First-principles data

| Formula | Space group | System | Theory | Remark | Work function [eV] |
|---|---|---|---|---|---|
| Zr3Te | - | (110) film, about 10 Å thick | DFT (r2SCAN) | - | 3.77 |
| PtNiAl2 | - | (110) film, about 8 Å thick | HSEsol | - | 4.94 |
| LaAg2Sn2 | I4/mmm, tetragonal | (100) facet, thickness t = 6.8 Å | hybrid DFT (HSE06) | - | 3.81 |
| MgRuGa | - | (110)-oriented film, ~14 Å thick, outermost Ga replaced by Sn | optB88-vdW | - | 4.18 |
| Ti5V3C2N2 | Cm, monoclinic | (010) facet, thickness t = 6.8 Å | DFT (PBEsol) | - | 3.60 |
| CrCo3 | P63/mmc, hexagonal | (0001) facet, thickness t = 5.9 Å | DFT (PBEsol) | doubtful | 5.12 |
| Sc3IrGa2Al3 | - | (10-10) film, about 12 Å thick (on the ordered crystal's own axes), with Sn for the outermost Ga | BEEF-vdW | - | 3.90 |
| Mg2BiN | R-3m, rhombohedral | (11-20) facet, thickness t = 9.9 Å | MS1 | - | 4.04 |